Task: estimate the HSE result for the (V_Si + S_C) complex in 4H-SiC (4H polytype, charge +1, spin 3/2, on the hexagonal site of Si and the quasi-cubic site of C, about Cs symmetry, nucleus: Si with 4 C at 1.84 to 1.89 Å, 1.84 Å from the atom with the most spin) (remark: a state with opposed spins is lower; the ground state is unsure; the isotropic part lacks core polarization).
Answer: isotropic ²⁹Si hyperfine parameter A_iso 11.2 MHz and anisotropic ²⁹Si hyperfine constant b (A∥ = a + 2b) 0.26 MHz